barium bismuth plutonium oxide (Ba3BiPu2O9) (space group P-3m1) by r2SCAN shifted to the HSE06 gap → refractive index at long wavelengths 2.27, electronic permittivity 5.16, refractive index at 589 nm 2.45, birefringence at long wavelengths 0.013, birefringence at 589 nm 0.003, onset of direct absorption at 1 per μm 2.45 eV
bassanite (Ca2(SO4)2·H2O) (space group C2) by DFT (r2SCAN) → hole mass (at 16° from a) 24 m_e, hole mass (along b) 29 m_e, hole mass (at 16° from the normal to the ab plane) 33 m_e